Calculated properties

G0W0+BSE run on SrZrTeO₆ [P312, #149] finished: electron–hole binding energy of the lowest direct excitonic state = 0.935 eV, BSE refractive index at 589 nm = 1.897
r²SCAN run on NaMoIn2F6 [Fm-3m] (remark: doubtful) finished: hole effective mass (harmonic mean over directions) = 7.941 m0